Calculated properties

[r2SCAN+U] MgZnNiTi3O9 (space group #143), temp. 300 K: lattice heat conductivity = 5.8 W/(m K), isotopically pure lattice thermal conductivity = 5.9 W/(m K), lattice thermal conductivity at a grain size of 100 nm = 4.0 W/(m K), thermal diffusivity of the lattice = 1.9 mm²/s, isochoric heat capacity Cv = 3.03 MJ/(m³ K), heat-capacity-weighted anharmonic linewidth-to-frequency ratio in percent = 2.4
[r2SCAN meta-GGA] Na5PaS5 (space group #12), temp. 600 K: a-axis phonon thermal conductivity κ_ph = 1.5 W/(m K), κ_L,b = 2.1 W/(m K), c-axis phonon thermal conductivity k_ph = 1.2 W/(m K)
[r2SCAN meta-GGA] Pr3Si2O7Cl3 (space group #4), temp. 300 K: a-axis phonon thermal conductivity κ_ph = 1.7 W/(m K), κ_L,b = 1.2 W/(m K), c-axis phonon thermal conductivity k_ph = 1.5 W/(m K)
[r2SCAN meta-GGA] La3ScS6 (space group #58), temp. 600 K: a-axis phonon thermal conductivity κ_ph = 0.84 W/(m K), κ_L,b = 0.84 W/(m K), c-axis phonon thermal conductivity k_ph = 1.8 W/(m K)
[r2SCAN meta-GGA] Lu2ZrO5 (space group #63), temp. 600 K: a-axis phonon thermal conductivity κ_ph = 6.0 W/(m K), κ_L,b = 4.2 W/(m K), c-axis phonon thermal conductivity k_ph = 6.5 W/(m K)
[r2SCAN meta-GGA] orthorhombic Gd2TiO5, temp. 300 K: a-axis phonon thermal conductivity κ_ph = 5.2 W/(m K), κ_L,b = 9.4 W/(m K), c-axis phonon thermal conductivity k_ph = 5.5 W/(m K)
[r2SCAN+U] Mg2CoV2O8 (space group #64), temp. 600 K: a-axis phonon thermal conductivity κ_ph = 4.3 W/(m K), κ_L,b = 3.7 W/(m K), c-axis phonon thermal conductivity k_ph = 4.2 W/(m K)
[r2SCAN meta-GGA] phi-Mn3Al10, temp. 600 K (remark: metallic, and in good metals electrons carry most of the heat; the lattice part leaves out scattering by electrons, so may be too high): lattice heat conductivity = 3.0 W/(m K), isotopically pure lattice thermal conductivity = 3.0 W/(m K), lattice thermal conductivity at a grain size of 100 nm = 2.6 W/(m K), thermal diffusivity of the lattice = 1.1 mm²/s, isochoric heat capacity Cv = 2.71 MJ/(m³ K), heat-capacity-weighted anharmonic linewidth-to-frequency ratio in percent = 2.0
[r2SCAN+rVV10] MgGaAlTe4 (space group I-4), at 600 K: lattice heat conductivity = 2.0 W/(m K), isotopically pure lattice thermal conductivity = 2.1 W/(m K), lattice thermal conductivity at a grain size of 100 nm = 1.4 W/(m K), thermal diffusivity of the lattice = 1.6 mm²/s, isochoric heat capacity Cv = 1.27 MJ/(m³ K), heat-capacity-weighted anharmonic linewidth-to-frequency ratio in percent = 2.3
[r2SCAN meta-GGA] Ca3MgSn2 (space group #72), temp. 600 K: lattice heat conductivity = 1.1 W/(m K), isotopically pure lattice thermal conductivity = 1.1 W/(m K), lattice thermal conductivity at a grain size of 100 nm = 0.88 W/(m K), thermal diffusivity of the lattice = 0.80 mm²/s, isochoric heat capacity Cv = 1.34 MJ/(m³ K), heat-capacity-weighted anharmonic linewidth-to-frequency ratio in percent = 4.8
[r2SCAN meta-GGA] CaSeO3 (space group P21/c), at 300 K: lattice heat conductivity = 2.9 W/(m K), isotopically pure lattice thermal conductivity = 2.9 W/(m K), lattice thermal conductivity at a grain size of 100 nm = 2.3 W/(m K), thermal diffusivity of the lattice = 1.3 mm²/s, isochoric heat capacity Cv = 2.28 MJ/(m³ K), heat-capacity-weighted anharmonic linewidth-to-frequency ratio in percent = 2.6
[r2SCAN+U] V2OF4 (space group #15), temp. 600 K: a-axis phonon thermal conductivity κ_ph = 3.9 W/(m K), κ_L,b = 3.8 W/(m K), c-axis phonon thermal conductivity k_ph = 5.0 W/(m K)